When orthorhombic HfNb2 (Cmmm) (using the TaNb2 cell parameters) is calculated with PET-MAD-S 1.6 (machine-learned potential) (remark: without LO-TO splitting), the ω_max(Γ) is 202 1/cm.

When tetragonal NiAu2Zn3 (P4/mmm) is calculated with DFT (PBEsol) (remark: without LO-TO splitting), the ω_max(Γ) is 217 1/cm.

We ran hybrid DFT (HSE06) on MnFe2Al3 (P4/mmm) (remark: doubtful: it relaxed to a cell whose proportions differ from the given one's by over 8%; without LO-TO splitting) and found that its ω_max(Γ) is 351 1/cm.

We ran DFT (r2SCAN) on HgZn4S4Te (R3m) (remark: without LO-TO splitting) and found that its ω_max(Γ) is 335 1/cm.

We ran DFT (PBEsol) on cubic Ca2PdAu (Fm-3m) (biaxially strained by +1% in the (110) plane, cell otherwise fixed) (remark: without LO-TO splitting) and found that its ω_max(Γ) is 212 1/cm.

We ran DFT (PBEsol) on rhombohedral Ga3AlAs3Sb (R3m) (remark: without LO-TO splitting) and found that its ω_max(Γ) is 336 1/cm.

We ran PET-OMat-S (machine-learned potential) on Pb3Hg2Se3Te2 (Cm) (remark: without LO-TO splitting) and found that its ω_max(Γ) is 147 1/cm.

We ran DFT (r2SCAN) on orthorhombic In3Al2P2As3 (Imm2) (remark: without LO-TO splitting) and found that its ω_max(Γ) is 397 1/cm.